Simulation summary

MnCoPd [No. 156] | SevenNet-0 (machine-learned potential) | bulk modulus 276 GPa
Hf2Zr3S7Se3 [No. 156], under biaxial strain of +3% in the (0001) plane, other dimensions fixed | rev-vdW-DF2 | mean nearest-neighbor separation 2.607 Å | smallest first-neighbour distance of selenium 2.701 Å | first-shell Se bond distance (max.) 2.719 Å